Compound & System & Method & Remark & Result \\
\hline
SiCl$_{2}$(a) → SiCl(a) + Cl(a) on the Ru(0001) facet & - & r²SCAN+rVV10//rev-vdW-DF2 & not checked against measurements & ΔE$_{rxn}$ (species adsorbed separately) -0.92 eV \\
clean Mo(110) surface & reaction [C4H7O]* + Mo(CO)6 → [C4H7O]Mo(CO)5* + CO at a full inhibitor layer of butanal (bound by butanal → C4H7O* + ½ H2; 5.9 per nm²), less one molecule per cell,, 1.54 nm² of surface per supercell & optB88-vdW//r²SCAN+rVV10 & not checked against measurements & reaction energy from the separated reactants to the adsorbed products 1.87 eV \\
dried amorphous SiO2, with strained, exposed Si and 1.4 free OH per nm² & reaction O-H* + Ru(tmm)(CO)3 → O-Ru(CO)3(tmm·H)* (Ru(tmm)(CO)3 = tricarbonyl(trimethylenemethane)ruthenium) at a full inhibitor layer of aniline (bound by aniline → C6H6N* + H*; 1.4 per nm²), 1.45 nm² cell & r²SCAN+rVV10 & not checked against measurements; one patch of a glass that a learned potential made; the slab has a lower form & reaction energy from the separated reactants to the adsorbed products -0.62 eV \\
SiH$_{3}$Cl(a) → SiH$_{2}$Cl(a) + H(a) on the Cu(111) facet & - & RPBE//rev-vdW-DF2 & not checked against measurements & ΔE$_{rxn}$ (species adsorbed separately) -0.45 eV \\